{"formula": "GeAs3S6", "sg": "R3", "xc": "rev-vdW-DF2", "density ρ [g/cm^3]": 3.39, "decomposition energy ΔE_d (compound minus competing phases) [meV/atom]": 84, "total density of states (TDOS) at E_F [per eV per atom]": 0.36}
{"formula": "TlNbCl6", "sg": "C2/c", "xc": "r²SCAN+rVV10", "volume per atom [Å3/atom]": 25.7}
{"formula": "K2Cd2Si2O7", "sg": "C2221", "xc": "PBE0", "calculated band gap [eV]": 5.04}
{"formula": "P2Se5", "sg": "P21/c", "case": "(12-1) surface plane", "xc": "r²SCAN+rVV10", "surface energy [J m-2]": 0.17}
{"formula": "Tb7RhBr12", "sg": "R-3", "xc": "HSE", "volume per atom [Å3/atom]": 33.3}
{"formula": "CdI2-type SiS2", "sg": "P-3m1", "xc": "full matrix elements in PBEsol, on HSE06's bands", "full-matrix-element electron mobility [cm² V⁻¹ s⁻¹]": 90}
{"formula": "LiIr", "sg": "P-6m2", "xc": "the Boltzmann equation for a metal (r²SCAN, scaled by Ziman's formula, with PBEsol's spin-orbit correction)", "electrical resistivity due to phonon scattering at 77 K in the Ziman approximation, using r2SCAN with any correction for spin-orbit interaction [micro-ohm cm]": 2.79}
{"formula": "AgMgInSe3", "sg": "C2221", "xc": "HSE", "calculated smallest valence-to-conduction band separation at the same k-point [eV]": 1.68}
{"formula": "Ti3W13", "sg": "R-3m", "case": "(11-20) surface plane", "xc": "r²SCAN", "electron work function [eV]": 4.81}
{"formula": "Na2C2O4", "sg": "P21/c", "xc": "r²SCAN+rVV10", "shear modulus μ [GPa]": 20, "modulus of elasticity [GPa]": 53}
{"formula": "MgTeO4", "sg": "P2/c", "case": "(10-1) surface", "xc": "r²SCAN", "surface energy [J m-2]": 1.14}
{"formula": "Li2BaMg2Ge2", "sg": "R-3m", "xc": "phonons alone in PBEsol, at 300 K", "electron mean free path at 300 K [nm]": 12.3}
{"formula": "Na4Ca2MgSi2N6", "sg": "C2/m", "xc": "r²SCAN", "volume per atom [Å3/atom]": 12.7}
{"formula": "B2 ScAl", "case": "(110) surface plane", "xc": "r²SCAN", "electron work function [eV]": 3.74}
{"formula": "Ti2Sn3O10", "sg": "Cmm2", "xc": "MPB, on r²SCAN with the gap of HSE06", "minimum wavelength for anomalous GVD in a waveguide [nm]": 635}
{"formula": "ordered ZnTe0.25Se0.75", "sg": "P-43m", "xc": "r²SCAN+rVV10", "max. principal κ_L (300 K, BTE, r2SCAN) [W m-1 K-1]": 13.95}
{"formula": "Ca3Rh2Bi3", "sg": "Cmcm", "xc": "r²SCAN, from the optical spectrum", "intraband plasma frequency [eV]": 2.99}
{"formula": "CaRhAl4Si2", "sg": "P4/mmm", "xc": "r²SCAN", "ΔH_f [eV/atom]": -0.57}
{"formula": "YMgAg", "sg": "P-62m", "xc": "r²SCAN", "electrical resistivity at 300 K [micro-ohm cm]": 34.2}
{"formula": "CuCd2GaS4", "sg": "I-4", "xc": "HSE", "ΔH_f [eV/atom]": -0.74}
{"formula": "AgIn5Se8", "sg": "P-42m", "xc": "r²SCAN+rVV10", "total magnetic moment per atom [μB/atom]": 0.00}
{"formula": "Ta2Pd3Se8", "sg": "Pbam", "xc": "r²SCAN", "ΔH_f [eV/atom]": -0.71}
{"formula": "BaVSi2O7", "sg": "I4/m", "xc": "r²SCAN+U", "total magnetic moment per atom [μB/atom]": 0.00}
{"formula": "Pt2CuAl", "sg": "P4/mmm", "xc": "r²SCAN", "total magnetic moment per atom [μB/atom]": 0.00}